Computed values

Calculations on a (100)-oriented MgMo2Si2 surface (P4/mbm, #127) (film thickness 13.2 Å) with hybrid DFT (HSE06) yield a theoretical band gap of 0.0 eV. Calculations on a (010)-oriented MgNiIn surface (Pnma, #62) (film thickness 8.6 Å) with hybrid DFT (HSE06) yield a theoretical band gap of 0.0 eV.